compound	theory	remark	harmonic free energy of adsorption at 10 Pa and 200 °C [eV]	harmonic free energy of adsorption at 10 Pa and 300 °C [eV]	harmonic free energy of adsorption at 10 Pa and 400 °C [eV]
CHCCCH_ads on rhodium (100)	optB88-vdW//rev-vdW-DF2	the same calculation in rev-vdW-DF2 missed its lab check on binding energies	-3.41	-3.12	-2.84